First-principles data

Within PBE0-D3(BJ), the gas-phase reaction ZnHCl → ZnH + Cl is found to have a Zn-Cl distance to the leaving ligand in the reactant of 2.084 Å, a total Wiberg-Mayer bond order to the leaving ligand of 0.40, a relaxed force constant of the bond that breaks of 253 N/m, a Bader charge on the leaving ligand in the reactant of -0.60 e and an electronic dissociation energy to unrelaxed fragments of 461 kJ/mol.
Within PBE0-D3(BJ), the gas-phase reaction ZnCl(OH) → Zn(OH) + Cl is found to have a Zn-Cl distance to the leaving ligand in the reactant of 2.065 Å, a total Wiberg-Mayer bond order to the leaving ligand of 0.52, a relaxed force constant of the bond that breaks of 271 N/m, a Bader charge on the leaving ligand in the reactant of -0.56 e and an electronic dissociation energy to unrelaxed fragments of 440 kJ/mol.
Within PBE0-D3(BJ), the gas-phase reaction ZnCl(NMe2) → Zn(NMe2) + Cl is found to have a Zn-Cl distance to the leaving ligand in the reactant of 2.073 Å, a total Wiberg-Mayer bond order to the leaving ligand of 0.49, a relaxed force constant of the bond that breaks of 261 N/m, a Bader charge on the leaving ligand in the reactant of -0.58 e and an electronic dissociation energy to unrelaxed fragments of 452 kJ/mol.